## low-density amorphous InGaZnO₄ (4.75 g/cm³), Zn atom (bonded to 4 O; 2.75 Å from the defect) at an O vacancy holding one H (charge -1; as H on metal; the missing O was bonded to 1 In and 2 Ga; nearest metals Ga at 1.6 Å, Ga at 1.8 Å, In at 2.3 Å, Zn at 3.2 Å and Zn at 3.2 Å)
HSE06 on r2SCAN geometries results
remark: such values missed their lab check; a learned potential made the glass; metals trap two of the electrons, and in HSE06 such forms are almost never as stable as charge +1
electric quadrupole interaction constant C_Q(⁶⁷Zn): 22.7 MHz